First-principles data

When ordered Ti₄Sn₀.₅Ge₀.₅N₂O [Imm2] ((001) biaxial strain, ε = -1.2%) is calculated with r2SCAN meta-GGA, the lattice parameter a is 3.003 angstrom, the unit cell dimension b is 23.03 angstrom, the unit-cell edge length c is 5.307 angstrom, the volumetric mass density is 5.993 g/cm³, the average nearest-neighbor distance is 2.170 angstrom and the minimum first-shell distance around O is 2.218 angstrom.

We ran HSE06+D3(BJ) on C₂₆H₁₂S₈ [P1̄] (pressurized to 1 GPa) (remark: doubtful) and found that its hole effective mass (harmonic mean over directions) is 0.916 m_e.

We ran DFT-LDA on AgK₅O₂Pd [P4/mmm] (uniaxial [001] strain of -1%) (remark: doubtful: the gap is so narrow that the bands may be crossed or inverted) and found that its theoretical Eg is 0.06 eV.

We ran PET-MAD-S 1.6 (machine-learned potential) on Zn2Ge2AsP2Sb [P1] and found that its Voigt–Reuss–Hill shear modulus is 39.51 GPa, its E_Hill is 98.91 GPa, its VRH Poisson's ratio is 0.252, its longitudinal sound velocity vl (polycrystalline) is 4.914 km s⁻¹, its transverse acoustic velocity vT in polycrystalline form is 2.830 km s⁻¹ and its ΘD (elastic) is 331.4 K.

When Ge₂RuZr₂ [P4/mbm] (uniaxial [110] strain of +1%) is calculated with MGGAC, the theoretical Eg is 0.00 eV.

We ran r2SCAN meta-GGA on B₂Ni₃Pt₂ [C2/m] and found that its lattice parameter a is 8.016 angstrom, its unit cell dimension b is 3.022 angstrom, its unit-cell edge length c is 6.556 angstrom, its volumetric mass density is 13.30 g/cm³, its average nearest-neighbor distance is 2.095 angstrom and its lattice angle β of the conventional cell is 112.4 degrees.

We ran r2SCAN+D3(BJ) on Zr3Pt4P4 [I-42m] and found that its theoretical Eg is 0.88 eV.

We ran DFT (PBEsol) on Fe6GaTl [P4/mmm] (-1.5% biaxial strain in the (001) plane) and found that its total energy per atom referenced to zero strain is 2.849 meV/atom and its mean in-plane stress σ∥ (positive = tensile) is -2.472 GPa.

When RuIrNi3Al5 [P4mm] (+1% biaxial strain in the (001) plane) is calculated with r2SCAN meta-GGA, the theoretical Eg is 0.00 eV.

We ran TM on Ag₃BiSe₄ [Fmm2] and found that its mean density of states in a window of roughly ±0.4 eV centred on EF is 0.581 states/eV per atom.

We ran SevenNet-0 (machine-learned potential) on AgCo₂Cu₄Ru [R3̄m] and found that its ΔHf is 0.31 eV per atom.

We ran r2SCAN+rVV10 on C₄H₂₀Cl₆Ir₂O₆ [P1̄] (pressurized to 2 GPa) and found that its theoretical lowest direct bandgap is 2.491 eV.